Calculated properties

We ran r²SCAN+rVV10 on the reaction HfCp(NMe2)3 → Hf(C5H5)(NMe2)2* + NMe2* (HfCp(NMe2)3 = (cyclopentadienyl)tris(dimethylamido)hafnium) at a full inhibitor layer of isopropanol (bound by iPrOH → C3H7O* + ½ H2; 3.4 per nm²), less one molecule per cell, on pristine Cu(111) (1.48 nm² cell) (remark: the inhibitors move aside, over an unknown barrier) and found that its length of the reacting Hf–N bond in the transition-state structure is 3.61 Å and its length of the reacting N–Cu bond in the transition-state structure is 1.97 Å.
When the reaction MoCl5 → MoCl4* + Cl* at a full inhibitor layer of aniline (bound by aniline + OH* → C6H6N* + H2O; 4.6 per nm²) on hydroxylated monoclinic HfO$_2$($\bar{1}$11) slab with a terminal OH density of 2.3 nm⁻² and a bridging OH density of 2.3 nm⁻² (1.31 nm² cell, gas at 10 Pa) is calculated with transition-state theory on optB88-vdW//r²SCAN+rVV10 (remark: not checked against measurements; from a constrained structure, not a true saddle; the final products' energy is unknown; with estimated vibrations), the lg(r$_{net}$ / s⁻¹) per site, competing pathways excluded, T = 250 °C is -55.2, the lg(r$_{net}$ / s⁻¹) per site, competing pathways excluded, T = 400 °C is -43.1 and the lg(r$_{net}$ / s⁻¹) per site, competing pathways excluded, T = 550 °C is -35.3.